Within DFT (r2SCAN), Ca2InN (space group Cmcm) is found to have a compression modulus of 48 GPa.
Within r2SCAN+U, layered Li2MnO3 (space group C2/m) is found to have a compression modulus of 127 GPa.
C2ONSF (space group Pca21) was studied in r2SCAN+D4, where its ΔEf equals -0.50 eV/atom.
Within DFT (r2SCAN), Ba8HfTi7O24 (space group I4mm) is found to have a net magnetization of 0.00 Bohr magnetons per atom.
Within DFT (r2SCAN), Cs2Te2 (space group Pbam) is found to have a compression modulus of 13 GPa.
Within DFT (r2SCAN), Hf3ZnO (space group Cmcm) is found to have a theoretical density of 12.67 g/cc, a signed distance to the hull of all other phases (positive above) of 40 meV/atom, an energy of cohesion of 5.91 eV/atom and a DOS at EF of 0.51 per eV per atom.
Ba3Ti4O9 (space group C2) was studied in r2SCAN+U, where its largest site-resolved magnetic moment equals 0.65 Bohr magnetons, its μ_0M_s equals 0.00 T and its energy advantage of parallel spin alignment over the best alternative arrangement equals -2 meV per magnetic atom.
The (301) surface plane of Mn12Ge5 (space group I4/m) was studied in DFT (r2SCAN) (remark: perhaps lowered by a distortion), where its E_surf equals 1.33 J/m2.
TiMnFe4 (space group P-3m1) was studied in DFT (r2SCAN), where its ΔEf equals -0.03 eV/atom.
FeCo4Al (space group C2/m) was studied in the RPA on the volume (on r2SCAN's orbitals), where its RPA atomic volume equals 11.64 Å3/atom.
Within diffusion Monte Carlo on cohesion (with LDA's fixed nodes, against r2SCAN), ScSBr (space group Pmmn) is found to have a DMC correction to the cohesive energy of -0.05 eV/atom.
Ti3Zn2Al2 (space group I4/mmm) was studied in DFT (r2SCAN) (remark: the magnetic order is undecided), where its net magnetization equals 0.00 Bohr magnetons per atom.